La8Zn (I4/mmm, tetragonal), (1 1 0) surface, slab thickness = 7.5 Å
functional: HSE06
electronic density of states near the Fermi level (within about 0.2 eV): 1.004 states/eV per atom

Ba3Au (Cmcm, orthorhombic), (1 1 0) surface, slab thickness = 8.4 Å
functional: r²SCAN+rVV10
electronic density of states near the Fermi level (within about 0.2 eV): 1.362 states/eV per atom

Co2GaGe2 (P-3m1, trigonal), (0001) surface, slab thickness = 4.7 Å
functional: rMS-RPBEl
electronic density of states near the Fermi level (within about 0.2 eV): 0.704 states/eV per atom

ScNbRuRh (F-43m, cubic), (1 1 0) surface, slab thickness = 13.4 Å
functional: r²SCAN+D3(BJ)-ATM
remark: doubtful
electronic density of states near the Fermi level (within about 0.2 eV): 0.708 states/eV per atom

Pd2P (Fm-3m, cubic), (3 1 1) surface, slab thickness = 8.5 Å
functional: HSE06
electronic density of states near the Fermi level (within about 0.2 eV): 0.456 states/eV per atom

TaWMo4Al2 (R-3m, rhombohedral), (11-20) surface, slab thickness = 4.4 Å
functional: r2SCAN
electronic density of states near the Fermi level (within about 0.2 eV): 0.699 states/eV per atom

Sc6SiS5 (C2/m), (010) surface, 5.5 Å film
functional: r2SCAN
electronic density of states near the Fermi level (within about 0.2 eV): 0.370 states/eV per atom

SrCaGa2 (Amm2, orthorhombic), (0 1 0) surface, slab thickness = 8.5 Å
functional: HSE06
electronic density of states near the Fermi level (within about 0.2 eV): 0.448 states/eV per atom

MgSc2Pt2 (P4/mbm, tetragonal), (1 0 0) surface, slab thickness = 3.7 Å
functional: LDA
electronic density of states near the Fermi level (within about 0.2 eV): 0.873 states/eV per atom

BaPdAs, (11-20) slab, thickness ≈ 9 Å, Ni substituted for the outermost Pd
functional: PBEsol
electronic density of states near the Fermi level (within about 0.2 eV): 0.951 states/eV per atom

W2IrRh, (110) film, about 8 Å thick
functional: r2SCAN
electronic density of states near the Fermi level (within about 0.2 eV): 0.944 states/eV per atom

CuZn2Al, (100) film, about 9 Å thick (on the ordered crystal's own axes), with Ga for the outermost Al
functional: PBEsol
remark: doubtful
electronic density of states near the Fermi level (within about 0.2 eV): 0.302 states/eV per atom

V5Si (Cmmm, orthorhombic), (1 0 0) surface, slab thickness = 8.1 Å
functional: PBEsol
electronic density of states near the Fermi level (within about 0.2 eV): 0.985 states/eV per atom

Pd2Al (Pnma, orthorhombic), (0 0 1) surface, slab thickness = 15.6 Å
functional: HSE06
electronic density of states near the Fermi level (within about 0.2 eV): 0.302 states/eV per atom

TaCrAlC (P-6m2, hexagonal), (11-20) surface, slab thickness = 6.0 Å
functional: PBEsol
electronic density of states near the Fermi level (within about 0.2 eV): 0.619 states/eV per atom
spin polarisation of the electronic states near the Fermi level: 15.18 %
maximum local spin moment: 1.720 Bohr magnetons

Ti2NbZn3 (P4/mmm, tetragonal)
functional: PBEsol
electronic density of states near the Fermi level (within about 0.2 eV): 0.938 states/eV per atom
modulus of rigidity (Hill average): 53.04 GPa
VRH-averaged elastic modulus E: 140.7 GPa
second-order elastic constant C11: 164.6 GPa
second-order elastic constant C12: 124.8 GPa
second-order elastic constant C13: 115.8 GPa

BaPdGe3 (I4mm, tetragonal), (1 0 0) surface, slab thickness = 4.5 Å
functional: r2SCAN
electronic density of states near the Fermi level (within about 0.2 eV): 0.597 states/eV per atom

Y4RuCu2Zn (R-3m, rhombohedral), (11-20) surface, slab thickness = 12.2 Å
functional: PBEsol
electronic density of states near the Fermi level (within about 0.2 eV): 0.730 states/eV per atom

LaNb2O6 (C2/m, monoclinic)
functional: HSE06
electronic density of states near the Fermi level (within about 0.2 eV): 0.066 states/eV per atom

WFe2Al (P4/mmm, tetragonal)
functional: HSEsol
electronic density of states near the Fermi level (within about 0.2 eV): 0.463 states/eV per atom
mean magnitude of the group velocity on the Fermi surface: 4.018 10⁵ m/s

Hf2TaMoSi2 (Pmc21, orthorhombic), (0 1 0) surface, slab thickness = 16.5 Å
functional: r2SCAN
electronic density of states near the Fermi level (within about 0.2 eV): 0.425 states/eV per atom

Cu2AlTeSe2 (Cmc21, orthorhombic), (1 0 0) surface, slab thickness = 11.8 Å
functional: PBEsol
electronic density of states near the Fermi level (within about 0.2 eV): 0.606 states/eV per atom

Zr2FeIn, (110) slab, ≈9-Å-thick layer, indices in the ordered crystal's lattice basis
functional: HSE06
electronic density of states near the Fermi level (within about 0.2 eV): 0.387 states/eV per atom
spin polarisation of the electronic states near the Fermi level: 13.32 %
maximum local spin moment: 2.348 Bohr magnetons

Sc5PdGa4 (P4/mmm, tetragonal), (1 1 0) surface, slab thickness = 9.4 Å
functional: r2SCAN
electronic density of states near the Fermi level (within about 0.2 eV): 0.746 states/eV per atom